DFT results

- reaction EtCpH* → (EtCp)* + H* on Ru/Si-terminated CsCl-type RuSi(110), EtCpH: 1-ethylcyclopentadiene: RPBE//rev-vdW-DF2 (remark: the reactant is unbound in this method, so this means little) activation barrier relative to the adsorbed reactant 0.87 eV